Simulation summary

With r²SCAN, we obtain for an O vacancy with added 2 F near the interface of nitrided SiO2 on the polar faces of 4H-SiC (0.9 Å into the amorphous SiO2 from interface 1, the Si face, (0001), of 4H-SiC against nitrided SiO2) (remark: one site in one model; shallow levels aren't counted) an energetically favoured defect charge q throughout the energy gap of 4H-SiC of 0.00 e.